Calculated properties

Calculations on Cs3Ca2CuCl9 (C2/m) with r2SCAN+rVV10 yield a hole mass (along b) of 3.4 m_e and a hole mass (at 22° from [10−1]) of 22 m_e.

Calculations on Ni1 P2 Se6 (C2, monoclinic) with r2SCAN+rVV10 yield a hole mass (at 2° from a) of 0.44 m_e, a hole mass (along b) of 1.2 m_e and a hole mass (at 2° from the normal to the ab plane) of 3.8 m_e.